HCHO* dissociation to HCO* and H* on NiSi(010) with mixed Ni/Si termination (indexed with b < a < c) | harmonic transition-state theory on r2SCAN+rVV10//rev-vdW-DF2 (remark: the same calculation in rev-vdW-DF2 missed its lab check on barriers) | log10 of the forward rate constant in s⁻¹ (200 °C) 4.3 | log10 of the forward rate constant in s⁻¹ (300 °C) 5.8 | log10 of the forward rate constant in s⁻¹ (400 °C) 6.8 | log10 of the backward rate constant in s⁻¹ (300 °C, per site at unit coverages) 7.2 | log10 of the reaction probability per collision from the gas (300 °C) 0.0
cubic Rh in Fm$\bar{3}$m, No. 225, hop of a single Zr impurity into an adjacent Rh vacancy, 2.69 Å jump with fractional vector 0, 0.5, 0.5 | PBEsol + a wind-force scattering model (remark: the same calculation in r2SCAN missed its lab check; its sign is often wrong in transition metals) | electron-wind coefficient K, the wind's effective charge times the resistivity (negative if pushed along the electron flow) (current along the jump) 68 μΩ cm
NH adsorbed on hydroxylated monoclinic ZrO2(-111), with 4.5 bridging OH per nm², coverage 0.75 per nm², intact | r2SCAN+rVV10 in VASP (remark: not checked against measurements) | adsorption energy (negative if bound) -2.10 eV
bare Cu(111), reaction Hacac → C5H7O2* + H* (by C-H scission; Hacac = acetylacetone (enol)), 0.88 nm² cell | r2SCAN+rVV10 | C-H distance at the transition state (a bond that the reaction breaks) 1.58 Å | lower bound on the transition state's imaginary frequency 1070 cm-1